Calculated properties

Pm-3m ScPt(110) on Fddd InOF(011) was studied in r²SCAN+rVV10 with HSE06 band edges (remark: this method failed a lab check: a barrier's change between two metals on one substrate), where its E_c − E_F at the interface equals -0.239 eV and its E_F − E_v at the interface equals 3.38 eV. the In2Se3-tet/tellurium dioxide vdW heterojunction was studied in r²SCAN+rVV10 with HSE06 band edges, where its conduction band offset of the top layer with respect to the bottom layer equals -1.04 eV. Within r²SCAN+rVV10 with HSE06 band edges, the hafnium (101̄0)–1L-Sb₂Te₃ interface (remark: the sheet didn't stay whole; this method failed a lab check: a barrier's change between two contacts, against spectra) is found to have an E_c − E_F at the interface of -0.0769 eV and an E_F − E_v at the interface of 0.811 eV. Within r²SCAN+rVV10 with HSE06 band edges, the hexagonal zinc oxide (112̄0)/orthorhombic Bi₂TeO₆ (010) interface, fit 2 is found to have a valence band offset of the film with respect to the substrate of -0.308 eV and a conduction band offset of the film with respect to the substrate of -0.753 eV.